Calculated properties

Q: What does PBEsol+DMFT give for Y3Ru2Ni [P4/mmm] (-1% biaxial strain in the (110) plane)?
A: The largest screened d-shell local moment in the paramagnetic phase is 0.042 Bohr magnetons, the highest instantaneous on-site magnetic moment of the d electrons is 1.439 Bohr magnetons and the quasi-particle mass in units of the bare band mass is 1.118.

Task: estimate the PBEsol+DMFT result for rhombohedral Nb2WB6 [R-3m].
Answer: largest screened d-shell local moment in the paramagnetic phase 0.070 Bohr magnetons, highest instantaneous on-site magnetic moment of the d electrons 1.678 Bohr magnetons and quasi-particle mass in units of the bare band mass 1.040

Task: estimate the PBEsol+DMFT result for triclinic WHfNbO6 [P1].
Answer: largest screened d-shell local moment in the paramagnetic phase 0.296 Bohr magnetons, highest instantaneous on-site magnetic moment of the d electrons 1.458 Bohr magnetons and quasi-particle mass in units of the bare band mass 1.178

Q: What does PBEsol+DMFT give for tetragonal ZrNbGe2Sb2 [P4mm] (biaxially strained by -2% in the (001) plane)?
A: The largest screened d-shell local moment in the paramagnetic phase is 0.048 Bohr magnetons, the highest instantaneous on-site magnetic moment of the d electrons is 1.730 Bohr magnetons and the quasi-particle mass in units of the bare band mass is 1.036.

Q: What does PBEsol+DMFT give for Pb2HfNbO6 [R3m]?
A: The largest screened d-shell local moment in the paramagnetic phase is 0.477 Bohr magnetons, the highest instantaneous on-site magnetic moment of the d electrons is 1.482 Bohr magnetons and the quasi-particle mass in units of the bare band mass is 1.477.

Q: What does PBEsol+DMFT give for D03-ordered Fe3Al (biaxially strained by -1% in the (001) plane)?
A: The largest screened d-shell local moment in the paramagnetic phase is 2.301 Bohr magnetons and the highest instantaneous on-site magnetic moment of the d electrons is 2.601 Bohr magnetons.

Task: estimate the PBEsol+DMFT result for orthorhombic NiGe [Pnma].
Answer: largest screened d-shell local moment in the paramagnetic phase 0.027 Bohr magnetons, highest instantaneous on-site magnetic moment of the d electrons 0.986 Bohr magnetons and quasi-particle mass in units of the bare band mass 1.157

Task: estimate the PBEsol+DMFT result for tetragonal WRu2Ni [P4/mmm].
Answer: largest screened d-shell local moment in the paramagnetic phase 0.068 Bohr magnetons, highest instantaneous on-site magnetic moment of the d electrons 1.528 Bohr magnetons and quasi-particle mass in units of the bare band mass 1.208

Q: What does PBEsol+DMFT give for tetragonal LaRhAsF [P4/nmm]?
A: The largest screened d-shell local moment in the paramagnetic phase is 0.112 Bohr magnetons, the highest instantaneous on-site magnetic moment of the d electrons is 1.216 Bohr magnetons and the quasi-particle mass in units of the bare band mass is 1.113.

Q: What does PBEsol+DMFT give for tetragonal Cu4S3O [I-42m] (at a pressure of 5 GPa)?
A: The largest screened d-shell local moment in the paramagnetic phase is 0.026 Bohr magnetons, the highest instantaneous on-site magnetic moment of the d electrons is 0.538 Bohr magnetons and the quasi-particle mass in units of the bare band mass is 1.036.

Q: What does PBEsol+DMFT give for orthorhombic Ba2PdO4 [Cmmm]?
A: The largest screened d-shell local moment in the paramagnetic phase is 0.008 Bohr magnetons and the highest instantaneous on-site magnetic moment of the d electrons is 1.117 Bohr magnetons.

Task: estimate the PBEsol+DMFT result for rhombohedral SbRuO3 [R3c] (keeping the SbCrO3 lattice).
Answer: largest screened d-shell local moment in the paramagnetic phase 0.342 Bohr magnetons, highest instantaneous on-site magnetic moment of the d electrons 1.325 Bohr magnetons and quasi-particle mass in units of the bare band mass 1.481

Task: estimate the PBEsol+DMFT result for orthorhombic YNi2SiAs [Fmm2].
Answer: largest screened d-shell local moment in the paramagnetic phase 0.054 Bohr magnetons, highest instantaneous on-site magnetic moment of the d electrons 0.967 Bohr magnetons and quasi-particle mass in units of the bare band mass 1.169

Q: What does PBEsol+DMFT give for orthorhombic VNb [Cmmm]?
A: The largest screened d-shell local moment in the paramagnetic phase is 0.434 Bohr magnetons, the highest instantaneous on-site magnetic moment of the d electrons is 1.946 Bohr magnetons and the quasi-particle mass in units of the bare band mass is 1.335.